Simulation summary

Crystal, Space group, Method, Result
C6H21Cl3N2, "P2_1, #4", r2SCAN+rVV10, hull distance 89 meV per atom; cohesive energy 3.74 eV atom⁻¹; ρ 1.26 g/cm3
C9H13NO6S, "P2_1, #4", r2SCAN+rVV10 shifted to the HSE06 gap, real part of the refractive index for E ∥ b at 589 nm 1.58; index of refraction at 589 nm approximately perpendicular to the bc-plane 1.70; principal refractive index at 589 nm (axis inclined 3° to c) 1.80
PbAlIO6, P312, DFT-r2SCAN, cell volume per atom 13 Å³/atom
Ce2 Nd1 Rb3 S6, "C2/m, #12", r2SCAN+rVV10, cell volume per atom 29 Å³/atom